Computed values

Crystal  Method  Remark  Result
SiHCl$_2$(a) → SiCl$_2$(a) + H(a) on the Si-terminated (110) face of Mo$_3$Si  r2SCAN+rVV10//rev-vdW-DF2  the same calculation in rev-vdW-DF2 missed its lab check  activation barrier relative to the adsorbed reactant 0.36 eV
the reaction CF* → C* + F* on Rh(111)  RPBE//rev-vdW-DF2  -  activation barrier relative to the adsorbed reactant 1.56 eV
CH$_3$C(C)CC(CH$_2$)CH$_2$* → CH$_3$C(C)CC(CH)CH$_2$* + H* on Ru(10-15)  optB88-vdW//rev-vdW-DF2  the same calculation in rev-vdW-DF2 missed its lab check  activation barrier relative to the adsorbed reactant 0.67 eV
the reaction AlH2(Cp)* → AlH(Cp)* + H* on Al-terminated θ-CuAl2(001)  optB88-vdW//rev-vdW-DF2  the same calculation in rev-vdW-DF2 missed its lab check; the saddle is mainly another motion than the bond's breaking  activation barrier relative to the adsorbed reactant 0.68 eV; transition-state energy referenced to the vapour-phase reactant -1.08 eV
SiHF* → SiH* + F* on Mo(321)  optB88-vdW//rev-vdW-DF2  the same calculation in rev-vdW-DF2 missed its lab check  activation barrier relative to the adsorbed reactant 0.41 eV
CHCH$_2$OH* → CCH$_2$OH* + H* on Ir(111)  rev-vdW-DF2  this method missed its lab check  activation barrier relative to the adsorbed reactant 0.35 eV
the reaction Ni(cyclo[C(CHCH3)CHCHCHCH])* → Ni* + cyclo[C(CHCH3)CHCHCHCH]* on Al/Ni-terminated NiAl(110)  rev-vdW-DF2  this method missed its lab check; DFT didn't follow the whole path  activation barrier relative to the adsorbed reactant 1.35 eV
process Ti(NH$_3$)I(a) → Ti(NH$_2$)(HI)(a) at the N/Ti-terminated TiN(100) surface  r2SCAN+rVV10//rev-vdW-DF2  the same calculation in rev-vdW-DF2 missed its lab check; the barrier may be too low, as DFT didn't follow the whole path  activation barrier relative to the adsorbed reactant 2.56 eV
decomposition of adsorbed Al(CH$_3$)ClI to adsorbed AlClI and adsorbed CH$_3$ on Al/Sc-terminated Al$_3$Sc(111)  rev-vdW-DF2  this method missed its lab check  activation barrier relative to the adsorbed reactant 1.01 eV; transition-state energy referenced to the vapour-phase reactant -1.07 eV
splitting of CHNH* into CH* and NH* on the tetragonal MoSi$_2$(112) surface with silicon as the outermost layer  rev-vdW-DF2  this method missed its lab check  activation barrier relative to the adsorbed reactant 0.73 eV
the reaction Si2Cl6* → SiCl2SiCl3* + Cl* on Ni-terminated δ-Ni2Si(100) (axes b < a < c)  r2SCAN+rVV10//rev-vdW-DF2  the same calculation in rev-vdW-DF2 missed its lab check; the saddle is mainly another motion than the bond's breaking  activation barrier relative to the adsorbed reactant 0.32 eV; transition-state energy referenced to the vapour-phase reactant -1.02 eV
CH$_2$C(O)N* → CH$_2$CN* + O* on Cu(111)  optB88-vdW//rev-vdW-DF2  the same calculation in rev-vdW-DF2 missed its lab check  activation barrier relative to the adsorbed reactant 0.81 eV